Simulation summary

Crystal  Space group  Case  Method  E(ε) − E(0) [meV atom⁻¹]  avg. in-plane stress (+ = tension) [GPa]
Al3AsSb2  I-4m2  -2.4% biaxial strain in the (001) plane  optB86b-vdW  8.958  -2.229